HSE06 on r2SCAN geometries predicts that an O atom (bonded to 1 In, 1 Ga and 1 Zn; 3.66 Å from the defect) at an O vacancy (charge +2; the missing O was bonded to 1 In, 1 Ga and 1 Zn; nearest metals Ga at 1.8 Å, Zn at 1.8 Å, In at 2.2 Å, Zn at 2.8 Å and Zn at 3.3 Å) in reduced-density amorphous InGaZnO₄ (ρ = 5.53 g cm⁻³) (remark: such values missed their lab check; a learned potential made the glass; the sign means little, as η is near 1) has an electric quadrupole coupling constant C_Q of the O-17 nucleus of 3.79 MHz.